We ran DFT-r2SCAN on trigonal Bi1 O6 Sb1 Sr1 (P-31c) and found that its electric field gradient Vzz at O is -9.56 ×10²¹ V/m², its (Vxx − Vyy)/Vzz at the O site is 0.86, its magnitude of the O quadrupole coupling constant is 5.91 MHz and its max. NQR freq. (O) is 1.60 MHz. We ran r2SCAN+rVV10 on rhombohedral thallium bismuth uranium sulfide (Tl3Bi3US8) (R-3m) and found that its electric field gradient Vzz at Tl is -7.46 ×10²¹ V/m², its (Vxx − Vyy)/Vzz at the Tl site is 0.30, its electric field gradient Vzz at Bi is 6.57 ×10²¹ V/m², its (Vxx − Vyy)/Vzz at the Bi site is 0.73, its magnitude of the Bi quadrupole coupling constant is 67.0 MHz and its max. NQR freq. (Bi) is 10.7 MHz. When CaSiN2 (Pna21) is calculated with DFT-r2SCAN, the electric field gradient Vzz at Ca is -3.43 ×10²¹ V/m², the (Vxx − Vyy)/Vzz at the Ca site is 0.54, the magnitude of the Ca quadrupole coupling constant is 3.38 MHz, the max. NQR freq. (Ca) is 0.703 MHz, the electric field gradient Vzz at Si is 0.70 ×10²¹ V/m² and the (Vxx − Vyy)/Vzz at the Si site is 0.88. When monoclinic francium lithium fluoride (FrLiF2) (C2/c) is calculated with DFT-r2SCAN, the electric field gradient Vzz at Fr is 15.7 ×10²¹ V/m², the (Vxx − Vyy)/Vzz at the Fr site is 0.57, the electric field gradient Vzz at Li is 0.102 ×10²¹ V/m², the (Vxx − Vyy)/Vzz at the Li site is 0.30, the magnitude of the Li quadrupole coupling constant is 0.098 MHz and the max. NQR freq. (Li) is 0.050 MHz. We ran r2SCAN+rVV10 on orthorhombic strontium gallium arsenide (Sr5Ga2As6) (Pbam) and found that its electric field gradient Vzz at Ga is 7.08 ×10²¹ V/m², its (Vxx − Vyy)/Vzz at the Ga site is 0.06, its magnitude of the Ga quadrupole coupling constant is 29.3 MHz and its max. NQR freq. (Ga) is 14.7 MHz. We ran r2SCAN+rVV10 on orthorhombic rubidium thallium silver bromide (Rb2TlAgBr4) (Cmcm) and found that its electric field gradient Vzz at Rb is 2.61 ×10²¹ V/m², its (Vxx − Vyy)/Vzz at the Rb site is 0.50, its magnitude of the Rb quadrupole coupling constant is 8.42 MHz, its max. NQR freq. (Rb) is 4.38 MHz, its electric field gradient Vzz at Tl is -5.82 ×10²¹ V/m² and its (Vxx − Vyy)/Vzz at the Tl site is 0.17. When CrPt9Al2 (P4/mmm) is calculated with DFT-r2SCAN, the electric field gradient Vzz at Al is -0.07 ×10²¹ V/m², the (Vxx − Vyy)/Vzz at the Al site is 0.00, the magnitude of the Al quadrupole coupling constant is 0.242 MHz and the max. NQR freq. (Al) is 0.073 MHz. We ran DFT-r2SCAN on CoPaUS4 (P-1) and found that its electric field gradient Vzz at Co is -2.84 ×10²¹ V/m², its (Vxx − Vyy)/Vzz at the Co site is 0.81, its magnitude of the Co quadrupole coupling constant is 28.8 MHz and its max. NQR freq. (Co) is 5.74 MHz. When K8HI4Br3 (R-3m) is calculated with r2SCAN+rVV10, the electric field gradient Vzz at H is -0.008 ×10²¹ V/m², the (Vxx − Vyy)/Vzz at the H site is 0.00, the magnitude of the H quadrupole coupling constant is 0.0005 MHz, the max. NQR freq. (H) is 0.0004 MHz, the electric field gradient Vzz at Br is -2.47 ×10²¹ V/m² and the (Vxx − Vyy)/Vzz at the Br site is 0.61. We ran DFT-r2SCAN on NbCr4Sn (F-43m) and found that its electric field gradient Vzz at Nb is 0.00 ×10²¹ V/m², its electric field gradient Vzz at Cr is -5.36 ×10²¹ V/m², its (Vxx − Vyy)/Vzz at the Cr site is 0.00, its magnitude of the Cr quadrupole coupling constant is 19.4 MHz, its max. NQR freq. (Cr) is 9.72 MHz and its electric field gradient Vzz at Sn is 0.00 ×10²¹ V/m². We ran r2SCAN+U on Rb4Fe2O5 (C2/c) and found that its electric field gradient Vzz at Fe is -7.01 ×10²¹ V/m² and its (Vxx − Vyy)/Vzz at the Fe site is 0.99. We ran DFT-r2SCAN on tetragonal Ag6 O8 Se1 Si1 (I41/amd) and found that its electric field gradient Vzz at Si is -0.06 ×10²¹ V/m², its (Vxx − Vyy)/Vzz at the Si site is 0.00, its electric field gradient Vzz at Se is 0.93 ×10²¹ V/m² and its (Vxx − Vyy)/Vzz at the Se site is 0.00. When Y2CoZn2 (C2/m) is calculated with DFT-r2SCAN, the electric field gradient Vzz at Co is 3.31 ×10²¹ V/m², the (Vxx − Vyy)/Vzz at the Co site is 0.48, the magnitude of the Co quadrupole coupling constant is 33.6 MHz and the max. NQR freq. (Co) is 7.04 MHz. We ran r2SCAN+U on monoclinic Ca1 O8 P2 V1 (C2/m) and found that its electric field gradient Vzz at Ca is -3.65 ×10²¹ V/m², its (Vxx − Vyy)/Vzz at the Ca site is 0.84, its magnitude of the Ca quadrupole coupling constant is 3.60 MHz, its max. NQR freq. (Ca) is 0.714 MHz, its electric field gradient Vzz at V is -5.30 ×10²¹ V/m² and its (Vxx − Vyy)/Vzz at the V site is 0.88. When orthorhombic intermetallic Ni3Cu3In2 (Pmmm) is calculated with DFT-r2SCAN, the electric field gradient Vzz at In is 2.18 ×10²¹ V/m², the (Vxx − Vyy)/Vzz at the In site is 0.51, the magnitude of the In quadrupole coupling constant is 40.6 MHz and the max. NQR freq. (In) is 6.63 MHz. We ran DFT-r2SCAN on CdAlIO6 (P-31c) and found that its electric field gradient Vzz at Cd is -2.79 ×10²¹ V/m², its (Vxx − Vyy)/Vzz at the Cd site is 0.00, its electric field gradient Vzz at Al is 0.62 ×10²¹ V/m², its (Vxx − Vyy)/Vzz at the Al site is 0.00, its magnitude of the Al quadrupole coupling constant is 2.20 MHz and its max. NQR freq. (Al) is 0.659 MHz.